Calculated properties

[PBEsol at r2SCAN's lattice] cubic diamond (carbon), Mg–N defect pair (MgC–NC), trigonal C_3v center, charge q = -1: mean distance from N to 3 C neighbours (for the defect's N) = 1.480 Å